Computed values

revTPSS predicts that scheelite-type BaWO4 in I41/a has a bulk modulus of 58 GPa. In experiments on it, the bulk modulus is 57 GPa. DFT (PBEsol) predicts that cubic caesium silver bismuth bromide has an atomic volume of 35.0 A^3/atom.